According to r²SCAN+U, a random solid solution of Ni0.5Mg0.5MoO4 in P2/c, #13 has a mixing enthalpy of 0.9 meV atom⁻¹, a solid-solution interaction parameter W of 0.021 eV per shared site, a net spin magnetic moment per atom of 0.00 μB/atom, a theoretical density of 5.19 g cm⁻³ and an excess volume relative to Vegard's law of -0.1 %.